In₅GaP₆ (P4̄m2, tetragonal), +2% [001] uniaxial strain, lateral dimensions fixed | PET-OMat-S+D3(BJ) (machine-learned potential) | energy relative to the unstrained cell: 2.903 meV/atom | uniaxial stress, positive in tension: 1.885 GPa
MoWO₆ (P4mm, tetragonal), -1.5% strain applied along the [100] axis | PET-MAD-S 1.6 (machine-learned potential) | energy relative to the unstrained cell: 2.094 meV/atom | uniaxial stress, positive in tension: -3.155 GPa
hexagonal diamond Si (P63/mmc), +1% biaxial strain in the (10-10) plane, other dimensions held | DFT-LDA | energy relative to the unstrained cell: 2.924 meV/atom | mean in-plane stress, positive in tension: 2.353 GPa
MoSSe, 2D form, uniaxial strain of +1.6% in the sheet plane, transverse to the shortest primitive vector | Stillinger-Weber (force field) | energy relative to the unstrained cell: 2.270 meV/atom | uniaxial stress, positive in tension: 1.509 N/m
Ti₄NbN₅ (I4/m, tetragonal), (001) plane strained biaxially by +1.5% | GFN1-xTB (tight binding) | energy relative to the unstrained cell: 5.665 meV/atom | mean in-plane stress, positive in tension: 6.022 GPa
Ge₂Si (I4̄m2, tetragonal), under biaxial strain of +2% in the (110) plane, other dimensions fixed | rev-vdW-DF2 | energy relative to the unstrained cell: 8.741 meV/atom | mean in-plane stress, positive in tension: 2.950 GPa
Ge₃Si (R3m, rhombohedral), (112̄0) plane strained biaxially by -1.2% | Tersoff (force field) | energy relative to the unstrained cell: 3.713 meV/atom | mean in-plane stress, positive in tension: -2.309 GPa
ZnGeN2 (R-3m), +1.5% biaxial strain in the (10-10) plane, other dimensions held | GGA-PBEsol | energy relative to the unstrained cell: 6.598 meV/atom | mean in-plane stress, positive in tension: 7.267 GPa
HfTi₄C₂N₃ (Imm2, orthorhombic), under biaxial strain of +2% in the (001) plane, other dimensions fixed | PET-OMat-S (machine-learned potential) | energy relative to the unstrained cell: 15.90 meV/atom | mean in-plane stress, positive in tension: 11.74 GPa
PbSnO₃ (I4/m, tetragonal), (001) plane strained biaxially by -1% | GGA-PBEsol | energy relative to the unstrained cell: 0.834 meV/atom | mean in-plane stress, positive in tension: -0.538 GPa
Ag₅In₄Sn (Cm, monoclinic), (010) plane strained biaxially by -1% | PET-MAD-S 1.6 (machine-learned potential) | energy relative to the unstrained cell: 0.760 meV/atom | mean in-plane stress, positive in tension: -0.562 GPa
WMo3S8 (Pmm2), -2% biaxial strain in the (010) plane | MACE-MPA-0+D3(BJ) (machine-learned potential) | energy relative to the unstrained cell: 17.07 meV/atom | mean in-plane stress, positive in tension: -8.037 GPa
AlIn2GaN4 (Cm), +2.25% shear strain between [010] and [100] | PET-MAD-S 1.6+D3(BJ) (machine-learned potential) | energy relative to the unstrained cell: 1.601 meV/atom | shear stress: 1.724 GPa
Al₂AsSb (C222, orthorhombic), -4.5% [100] uniaxial strain, lateral dimensions fixed | PET-OMat-S (machine-learned potential) | energy relative to the unstrained cell: 15.29 meV/atom | uniaxial stress, positive in tension: -4.126 GPa
W₂MoO₉ (Cmmm, orthorhombic), (100) plane strained biaxially by +3% | GGA-PBEsol | energy relative to the unstrained cell: 37.30 meV/atom | mean in-plane stress, positive in tension: 12.93 GPa
Fe₂CoPd (P4/mmm, tetragonal), (001) plane strained biaxially by -3.6% | GGA-PBE (remark: doubtful) | energy relative to the unstrained cell: 18.65 meV/atom
NbV2In (Ama2), +1.5% biaxial strain in the (001) plane | PET-OMat-S (machine-learned potential) | energy relative to the unstrained cell: 3.722 meV/atom | mean in-plane stress, positive in tension: 2.188 GPa
InGaPAs (Pmm2, orthorhombic), +2.4% [010] uniaxial strain, lateral dimensions fixed | SevenNet-l3i5+D3(BJ) (machine-learned potential) | energy relative to the unstrained cell: 4.547 meV/atom | uniaxial stress, positive in tension: 2.490 GPa
GaAlNP (P3m1, trigonal), (0001) plane strained biaxially by -1% | GGA-PBE | energy relative to the unstrained cell: 2.137 meV/atom | mean in-plane stress, positive in tension: -2.237 GPa
Ga₅P₂As₃ (R3m, rhombohedral), +2.25% [112̄0] uniaxial strain, lateral dimensions fixed | PET-OMAD-S+D3(BJ) (machine-learned potential) | energy relative to the unstrained cell: 4.339 meV/atom | uniaxial stress, positive in tension: 2.914 GPa
CoZnO₃ (R3̄, rhombohedral), +0.5% strain applied along the [0001] axis | MACE-MPA-0 (machine-learned potential) | energy relative to the unstrained cell: 0.130 meV/atom | uniaxial stress, positive in tension: 0.854 GPa
KLaRu₂O₆ (P4/mmm, tetragonal), applied [100]–[001] shear of +4.5% | MACE-MPA-0 (machine-learned potential) | energy relative to the unstrained cell: 4.937 meV/atom | shear stress: 2.746 GPa
Al₃AsSb₂ (Imm2, orthorhombic), (001) plane strained biaxially by -1% | PET-MAD-S 1.6 (machine-learned potential) | energy relative to the unstrained cell: 1.444 meV/atom | mean in-plane stress, positive in tension: -0.859 GPa
KIn₂CSb (P4mm, tetragonal), (001) plane strained biaxially by +3% | GGA-PBE (remark: doubtful) | energy relative to the unstrained cell: 11.84 meV/atom